DFT results

amorphous SiO2 surface with a coverage of 4.1 OH/nm², etch step (*O)SiF3 + CF4(g) → *OCF3 + SiF4(g) (CF4 breaking the last Si-O back bond; once the site has reacted with 2 HF), at the Si that starts bonded to F at 1.56, F at 1.57, F at 1.57 and O at 1.60 Å, whose 1.60 Å bond breaks, 1.45 nm² cell; HSE06-D3(BJ)//r2SCAN+rVV10 with a ωB97M-V cluster correction (remark: r2SCAN+rVV10 missed its lab check on barriers; one patch of a glass that a learned potential made; one site of one small amorphous model; the surface is metastable, as it has a lower form); ΔE‡ relative to the adsorbed reactants: 2.88 eV; transition-state energy minus the sum of the isolated reactant energies: 2.68 eV; reverse barrier from the adsorbed products: 2.79 eV; effective activation energy Ea,eff (largest rise from any state to any subsequent state, desorption included): 2.88 eV
H-terminated Si0.5Ge0.5(100)-(2×1) with one H per dimer atom, etch step (*Si)SiF3 + HF(g) + H2O(g) → *SiH + H2O(g) + SiF4(g) (HF breaking the last Si-Si back bond, with H2O as the proton's relay; once the site has reacted with 2 HF), at the Si that starts bonded to F at 1.58, F at 1.59, F at 1.59 and Si at 2.33 Å, whose 2.33 Å bond breaks, 1.22 nm² cell; r2SCAN+rVV10 (remark: this method missed its lab check on barriers; a higher saddle may lie on the way; one random arrangement of the alloy; the saddle covers only a later part of the step); ΔE‡ relative to the adsorbed reactants: 1.29 eV; transition-state energy minus the sum of the isolated reactant energies: 0.50 eV
(110) face of germanium capped with hydrogen atoms, reaction SiHCl3(g) + H* → SiHCl2* + HCl(g) (exchange with a surface group; the two bonds swap partners) at a surface Ge atom, 1.36 nm² cell; ωB97M-V//r2SCAN+rVV10 (remark: not checked against measurements); forward reaction barrier from the adsorbed state: 2.55 eV; ΔE‡ measured from the infinitely separated reactants: 2.23 eV; reverse barrier from the adsorbed products: 1.84 eV; Ea,overall incl. desorption (largest energy increase from any state to a later one): 2.55 eV
Si(100)-2×1 with the dangling bond of every dimer atom saturated by one H, etch step (*Si)2(*SiH)SiCl + H2O(g) → (*Si)2SiCl(OH) + *SiH2 (H2O breaking the Si-Si dimer bond), 1.18 nm² cell; HSE06-D3(BJ)//r2SCAN+rVV10 (remark: r2SCAN+rVV10 missed its lab check on barriers); ΔE‡ relative to the adsorbed reactants: 1.34 eV; transition-state energy minus the sum of the isolated reactant energies: 1.12 eV; energy barrier for the reverse reaction: 1.88 eV; overall activation energy (maximum energy increase from any state to any subsequent state): 1.34 eV
clean, unfunctionalized surface of amorphous Al2O3, reaction Ru(EtCp)2 → Ru(EtCp)* + EtCp* (Ru(EtCp)2 = bis(ethylcyclopentadienyl)ruthenium), 1.11 nm² cell; ωB97M-V//r2SCAN+rVV10 (remark: r2SCAN+rVV10 missed its lab check on barriers; includes a rearrangement of the surface; one patch of a glass that a learned potential made; the saddle covers only part of the step); transition-state energy relative to the adsorbed state: 2.44 eV
amorphous InGaZnO4 with 6.9 OH per nm², reaction O-H* + O-SiH2(NEt2)* → (O)2SiH2* + HNEt2 (later ligand exchange; following O-H* + SiH2(NEt2)2 → O-SiH2(NEt2)* + HNEt2; the grafted Si is bonded to one O of the surface), 1.16 nm² cell; rev-vdW-DF2//r2SCAN+rVV10 (remark: r2SCAN+rVV10 missed its lab check on barriers; may be largely strain; one patch of a glass that a learned potential made); forward reaction barrier, Ea,fwd: 0.74 eV; reverse barrier from the adsorbed products: 0.07 eV; Ea,overall incl. desorption (largest energy increase from any state to a later one): 1.49 eV
amorphous Si3N4 with 4.3×10¹⁴ cm⁻² NH2 and 4.3×10¹⁴ cm⁻² NH, reaction NH2* + BuCCH → C6H9* + NH3 (BuCCH = 1-hexyne), 1.16 nm² cell; rev-vdW-DF2//r2SCAN+rVV10 (remark: r2SCAN+rVV10 missed its lab check on barriers; its edge-sharing tetrahedra may be unusually reactive; one patch of a glass that a learned potential made; the slab has a lower form); transition-state energy relative to the adsorbed state: 1.86 eV; transition-state level, with the zero of energy at the separated reactants: 1.15 eV
bare monoclinic HfO2(-111), reaction ZrCl4 → ZrCl3* + Cl* (dissociative adsorption), 1.31 nm² cell; r2SCAN+rVV10 (remark: this method missed its lab check on barriers); forward reaction barrier from the adsorbed state: 0.46 eV; ΔE‡ measured from the infinitely separated reactants: -3.01 eV; activation energy for the back reaction: 0.17 eV
amorphous TiO2 with 4.1 OH per nm², carrying the product of O-H* + MoF6 → O-MoF5* + HF (with that O pulled off the surface in the product's settled form), reaction MoOF5* + H2 → MoHOF4* + HF, 1.46 nm² cell; r2SCAN+rVV10 (remark: not checked against measurements; one patch of a glass that a learned potential made; the adsorbed and transition states count from slightly different forms of the surface; the precursor's own reaction is doubtful; the reference surface relaxed to a lower form; the surface rearranged as it relaxed); transition-state energy relative to the adsorbed state: 1.51 eV
H-covered 4H-SiC(0001) with bilayer steps, reaction Al(CH3)3(g) + H* → Al(CH3)2* + CH4(g) (exchange with a surface group; the two bonds swap partners) at a surface C atom at a step's edge, 2.62 nm² cell; HSE06-D3(BJ)//r2SCAN+rVV10 (remark: not checked against measurements); forward reaction barrier from the adsorbed state: 1.81 eV; ΔE‡ measured from the infinitely separated reactants: 1.21 eV; reverse barrier from the adsorbed products: 2.18 eV; Ea,overall incl. desorption (largest energy increase from any state to a later one): 1.81 eV